Calculated properties

Task: estimate the r2SCAN result for tetragonal Bi4Ta6Nb13O13 (P4mm).
Answer: volume per atom 15.4 Å³ per atom

Q: What does QSGW with the vertex give for MoB2O6 (C2)?
A: The quasiparticle band gap from QSGW including vertex corrections is 8.38 eV and the Eg^dir (QSGW + vertex) is 8.46 eV.

Q: What does HSE06 give for CuGe3N4 (Aea2)?
A: The calculated minimum direct band gap is 1.84 eV.

Task: estimate the r2SCAN result for hexagonal Ti2MoC2N (P63/mmc).
Answer: E_f -1.04 eV atom⁻¹

Q: What does an optimally tuned hybrid (PBE-based) give for zinc-blende BeS (F-43m)?
A: The calculated Eg^dir − Eg (optimally tuned hybrid) is 2.78 eV, the tuned amount of Fock exchange in the short range is 36.2 % and the Wannier function spread (tuning orbital) is 1.84 Å².

Q: What does r²SCAN+rVV10 give for tetragonal LiCdIn3As4 (P-4m2)?
A: The total magnetic moment per atom is 0.00 μ_B/atom.

Task: estimate the r2SCAN result for rhombohedral Mg2Al2B6O (R-3m).
Answer: volume per atom 8.8 Å³ per atom

Experimentally, AuI (P42/ncm) has a formation enthalpy of 0 eV/atom (298 K).
Q: What does optB86b-vdW give for AuI (P4/nmm)?
A: The E_f is 0.14 eV atom⁻¹.

Q: What does Meep, on r²SCAN+U with the gap of VASP's G₀W₀@r²SCAN give for rhombohedral FeRh3O6 (R3) (gap: G0W0, wavelength: 365, period: 100, width: 30, height: 150)?
A: The wire-grid extinction ratio (ER) at λ = 365 nm is 25.6 dB and the transmittance of the wire-grid polariser at a wavelength of 365 nm is 66 %.

Task: estimate the r2SCAN result for LaTaO4 (Pna21) (temperature: 300).
Answer: κL along the highest-κ direction at room temperature (r2SCAN, BTE) 2.95 W/(m·K), isotopically pure average lattice thermal conductivity at room temperature (r2SCAN, BTE) 2.22 W/(m·K), 4-phonon to total scattering rate ratio for heat-carrying modes (phonon BTE, r2SCAN, 300 K) 7.8 %, phonon MFP at 50% of cumulative κL at room temperature from the Boltzmann transport equation with r2SCAN 14.3 nm, r2SCAN-BTE κl ∥ a at room temperature 1.45 W/(m·K) and lattice thermal conductivity along the b axis at room temperature (BTE, r2SCAN) 2.95 W/(m·K)

Task: estimate the r2SCAN result for cubic BaSrGaNbO6 (F-43m).
Answer: electronic dielectric permittivity εel (r2SCAN meta-GGA) 4.53

Task: estimate the r2SCAN result for trigonal ordered Ta0.5Nb0.5N (P-3m1).
Answer: E_f -1.32 eV atom⁻¹

Q: What does r²SCAN+rVV10 give for the (10-10) surface plane of trigonal KAu3SnSi2Te6 (P312)?
A: The surface energy σ is 0.27 J/m2.

Q: What does r2SCAN give for tetragonal TlBa2Hg2V3O12 (I41/acd)?
A: The calculated VBM–CBM gap is 2.44 eV.

Measurements on GeSe (Pnma) find a density of 5.6 g/cm³ and a cohesive energy of 642 kJ/mol (heats of formation).
Task: estimate the r²SCAN+rVV10 result for rhombohedral germanium selenide (R-3m).
Answer: mass density 5.09 g/cm3, decomposition energy (negative if stable) 49 meV/atom and cohesion energy 3.57 eV atom⁻¹

Task: estimate the PBEsol, with HSE06's band energies result for tetragonal CdBe3Te4 (P-4m2) (carriers: holes).
Answer: percentage of hole resistivity due to acoustic phonon scattering (rounded to the nearest 5%) 5 % and m*_DOS,h (HSE06 bands) 0.35 mₑ